Computed values

Q: What does DFT (r2SCAN) give for the (001) surface of PbBiO2F in P21/m (14.4 Å film)?
A: The valence band maximum below the vacuum level is 4.93 eV.

Task: estimate the r2SCAN+D3(BJ) result for a freestanding sheet of CdCl2 in R-3m, no. 166 (1-layer).
Answer: valence band maximum below the vacuum level 8.36 eV

Q: What does SCAN+rVV10 give for the KLiZnTe2(100) surface in C2/m, no. 12 (6.0 Å thick layer)?
A: The valence band maximum below the vacuum level is 3.94 eV.

Task: estimate the r2SCAN+D3(BJ) result for the MgCd2S3(100) surface in Cmc2_1, no. 36 (12.2 Å thick layer).
Answer: valence band maximum below the vacuum level 6.63 eV

Task: estimate the sX-LDA result for the (100) surface of Cd2SeTe in P4/nmm (4.2 Å film) (remark: doubtful: this k-mesh is coarse for a metal).
Answer: valence band maximum below the vacuum level 5.27 eV

Task: estimate the DFT (LDA) result for the Hg3Se2Te(010) surface in Cc, no. 9 (13.3 Å thick layer).
Answer: valence band maximum below the vacuum level 5.28 eV

Task: estimate the DFT (r2SCAN) result for the Ga2STe2(100) surface in Imm2, no. 44 (6.2 Å thick layer).
Answer: valence band maximum below the vacuum level 5.66 eV

Task: estimate the HSE12 result for the BaMgY2O5(100) surface in Immm, no. 71 (5.6 Å thick layer).
Answer: valence band maximum below the vacuum level 4.85 eV

Task: estimate the TM result for a (100)-oriented slab of Ca4GeS5 (≈9-Å-thick layer with the outermost Ca substituted by Pb, indices in the ordered crystal's lattice basis).
Answer: valence band maximum below the vacuum level 4.34 eV

Task: estimate the hybrid DFT (HSE06) result for the (010) surface of VGaO3 in Cmcm (18.1 Å film) (remark: not the ground state; doubtful: the cells may be in different spin or electronic states, so their differences needn't come from the stated change).
Answer: valence band maximum below the vacuum level 5.28 eV

Task: estimate the rev-vdW-DF2 result for a freestanding sheet of ordered SnS0.5Se1.5 in R-3m, no. 166 (1-layer).
Answer: valence band maximum below the vacuum level 6.26 eV

Q: What does vdW-DF2 give for the Ag2HgSiSe3Te(010) surface in Cm, no. 8 (16.7 Å thick layer)?
A: The valence band maximum below the vacuum level is 5.73 eV.

Q: What does DFT (PBEsol) give for a (010)-oriented slab of Bi5Sb7 (~13 Å slab cut parallel to the {11-20} planes of the hexagonal parent structure)?
A: The valence band maximum below the vacuum level is 4.33 eV.

Task: estimate the DFT (LDA) result for the (11-20) surface of Pb3SnO6 in R-3 (5.9 Å film).
Answer: valence band maximum below the vacuum level 5.52 eV

Task: estimate the DFT (LDA) result for a (11-20)-oriented slab of ZnSnSbBi (≈9-Å-thick layer with the outermost Bi substituted by As, indices in the ordered crystal's lattice basis).
Answer: valence band maximum below the vacuum level 4.72 eV

Task: estimate the DFT (r2SCAN) result for the NaCuC2(110) surface in P4/mmm, no. 123 (10.5 Å thick layer).
Answer: valence band maximum below the vacuum level 5.24 eV

Q: What does HSE06@PBE give for the neutral Te vacancy (V_Te) (site 2 of 2) in a sheet of ordered MoSe1.6Te0.4 (30 atoms per supercell) (remark: doubtful)?
A: The valence band maximum below the vacuum level is 5.22 eV.

Task: estimate the HSE12s result for the Cs3TaO4(100) surface in I-42m, no. 121 (15.3 Å thick layer).
Answer: valence band maximum below the vacuum level 5.68 eV

Q: What does DFT (r2SCAN) give for the PbCd4Te5(100) surface in Imm2, no. 44 (4.6 Å thick layer)?
A: The valence band maximum below the vacuum level is 5.68 eV.

Q: What does DFT (PBEsol) give for the (001) surface of TlZnCl3 in C2/m (19.4 Å film)?
A: The valence band maximum below the vacuum level is 6.92 eV.

Q: What does DFT (PBEsol) give for a sheet of PtSSe (remark: doubtful)?
A: The valence band maximum below the vacuum level is 6.31 eV.

Q: What does DFT (r2SCAN) give for the BaCdS2(001) surface in Pnma, no. 62 (13.8 Å thick layer)?
A: The valence band maximum below the vacuum level is 6.07 eV.

Task: estimate the r2SCAN+D3(BJ) result for the (010) surface of Cu2CdGeSSe3 in Cm (16.0 Å film).
Answer: valence band maximum below the vacuum level 5.41 eV

Task: estimate the DFT (PBEsol) result for the (110) surface of BiAsSe in Pnma (5.2 Å film).
Answer: valence band maximum below the vacuum level 4.23 eV